Simulation summary

When tetragonal Pd₂PtMg (P4/mmm) (+2% equibiaxial strain in (001)) is calculated with GGA-PBEsol (remark: without LO-TO splitting), the highest optical phonon frequency at Γ is 271 cm⁻¹.
We ran optB88-vdW on TaGeAs (I4mm) (remark: without LO-TO splitting) and found that its highest optical phonon frequency at Γ is 223 cm⁻¹.